Calculated properties

ordered Cs0.5Li0.5NbO3 (space group R32, No. 155)
functional: PBEsol
length of lattice vector a: 5.683 Å
lattice parameter c: 13.93 Å
crystal density: 5.392 g cm⁻³
mean nearest-neighbour distance: 2.171 Å

ordered Sn0.75Ge0.25O (space group Cm, No. 8), at a pressure of 2 GPa
functional: rVV10
length of lattice vector a: 4.969 Å
lattice parameter c: 11.53 Å
crystal density: 6.112 g cm⁻³
mean nearest-neighbour distance: 2.096 Å
distance from germanium to the furthest atom in its first coordination sphere: 1.973 Å
ΔV/V0: -6.324 %

NbGe3O8 (space group R-3m), at 2.5 GPa
functional: PBEsol
length of lattice vector a: 3.445 Å
lattice parameter c: 32.94 Å
crystal density: 6.456 g cm⁻³
mean nearest-neighbour distance: 2.028 Å
mean Ge-site bond distance (CN = 8): 2.092 Å

FeSb (space group Cmcm), +0.5% biaxial strain in the (001) plane
functional: PBEsol
length of lattice vector a: 3.985 Å
b-axis lattice constant: 6.846 Å
lattice parameter c: 4.960 Å
crystal density: 8.718 g cm⁻³
mean nearest-neighbour distance: 2.542 Å
smallest first-neighbour distance of iron: 2.480 Å
measured: unstrained FeSb (hexagonal, P63/mmc): density 8.05 g/cm³ (X-ray diffraction)